DFT results

* monoclinic RbH2PO4 (P21/c): GGA-PBE smallest separation between any rubidium atom and another atom 3.002 Å